Calculated properties

PtIn2 (Fm-3m), Rh substituting for In, 1 in 16 by PET-OMat-S (machine-learned potential) => substitutional energy 1.2 eV
Ti4ZnInN2 (P-6m2, no. 187), carbon-on-nitrogen substitution, 1 of 8 replaced by r²SCAN => substitutional energy 1.6 eV
Cd3STe2 (Imm2, no. 44), bromine-on-sulfur substitution, 1 of 5 replaced by SevenNet-0 (machine-learned potential) => substitutional energy -0.4 eV
In3GaAsSb3 (R3m, no. 160), lead-on-indium substitution (next to 3 As and 1 Sb), 1 of 12 replaced by r²SCAN => substitutional energy 1.0 eV
tetragonal spinel GeCu2O4, ruthenium-on-copper substitution, 1 of 8 replaced by PET-OMat-S (machine-learned potential) (remark: doubtful: it relaxed to a cell whose proportions differ from the given one's by over 8%) => substitutional energy 1.0 eV
Mn4IrCoSi2 (P-4m2, no. 115), platinum-on-iridium substitution, 1 of 4 replaced by PET-OMat-S (machine-learned potential) => substitutional energy 0.4 eV
RuRh2NiAl4 (Amm2), Li substituting for Ni, 1 in 4 by SOGGA (remark: doubtful: it includes the strain energy of another functional's geometry) => substitutional energy 1.0 eV
NbAu2 (P6/mmm, no. 191), indium-on-gold substitution, 1 of 18 replaced by optB88-vdW (remark: doubtful: it includes the strain energy of another functional's geometry) => substitutional energy 0.7 eV